1. kotulskite (palladium monotelluride), -0.75% uniaxial deformation along [0001]: r2SCAN+SOC density of states within about 0.2 eV of the Fermi energy 0.529 states/eV per atom, elastic strain energy 0.379 meV atom⁻¹, uniaxial stress (tension positive) -0.752 GPa
2. TaZn3 (space group P4/mmm): vdW-DF3-opt2 density of states within about 0.2 eV of the Fermi energy 0.266 states/eV per atom
3. SrPd2Sn2 (space group C2/m): GAM density of states within about 0.2 eV of the Fermi energy 0.447 states/eV per atom
4. Hf3P4 (space group R-3m), on the lattice of Th3P4: DFT (PBEsol) density of states within about 0.2 eV of the Fermi energy 0.613 states/eV per atom
5. CaRh2Ge2 (space group I4/mmm): r2SCAN+SOC density of states within about 0.2 eV of the Fermi energy 0.292 states/eV per atom
6. SrMg2PtZn (space group I4mm): WC density of states within about 0.2 eV of the Fermi energy 0.485 states/eV per atom
7. ZrRuAuZn (space group I-4m2): AM05 density of states within about 0.2 eV of the Fermi energy 0.412 states/eV per atom, Fermi velocity averaged over the Fermi surface 5.432 10⁵ m/s
8. ZnGe (space group Cm): DFT (PBEsol) density of states within about 0.2 eV of the Fermi energy 0.456 states/eV per atom
9. W3Ta (space group P4/mmm): HSE06 hybrid DFT density of states within about 0.2 eV of the Fermi energy 0.282 states/eV per atom, Fermi velocity averaged over the Fermi surface 9.039 10⁵ m/s
10. Mo2Co2PtNi (space group P4/mmm), on the lattice of Fe2Co2PtNi: DFT-LDA density of states within about 0.2 eV of the Fermi energy 1.037 states/eV per atom
11. IrAgTe4 (space group P2/m), under an applied pressure of 1 GPa: r2SCAN+SOC density of states within about 0.2 eV of the Fermi energy 0.323 states/eV per atom
12. SrSbAs (space group P3m1): r2SCAN+D3(BJ) density of states within about 0.2 eV of the Fermi energy 0.194 states/eV per atom